Computed values

When Y4ZrN4F2 in No. 164 is calculated with r2SCAN+rVV10, the magnetic moment is 0.00 Bohr magnetons per atom.
We ran r²SCAN on Nb2Co12P7 in No. 174 and found that its G-modulus is 111 GPa and its Young's modulus E is 288 GPa.
We ran r²SCAN on the (013) surface of Ir2GeSb in P21/m and found that its WF is 4.79 eV.
We ran a search for hops corrected in HSE06 (with a learned potential, which alone relaxed some or all structures) on MgAl3SnN5 in No. 20 and found that its lowest barrier to long-range interstitial Cu migration with the HSE06 hybrid functional is 1.59 eV.
When YCd2Sc3Te8 in No. 166 is calculated with r2SCAN+rVV10, the formation energy per atom is -1.20 eV/atom.
We ran HSE on LaAlN2 in I-42d and found that its calculated smallest direct band-gap energy Eg,dir is 3.43 eV, its calculated Eg^SOC is 3.19 eV, its crystal density is 5.76 g cm⁻³ and its energy relative to competing phases is 179 meV per atom.
We ran r²SCAN on IrAl2 in No. 225 and found that its K0 is 153 GPa.
We ran r²SCAN on OsTe15O48 in No. 148 and found that its G-modulus is 114 GPa and its Young's modulus E is 255 GPa.